First-principles data

Calculations on TiSi₂C₃ (space group P3m1, no. 156) (at 20 GPa) with DFT-PBEsol yield a density of states N(E) averaged over approximately EF ± 0.2 eV of 0.304 states/eV per atom. With DFT (LDA), we obtain for CdI2-type PtSe₂ (at 1 GPa) a density of states N(E) averaged over approximately EF ± 0.2 eV of 0.253 states/eV per atom.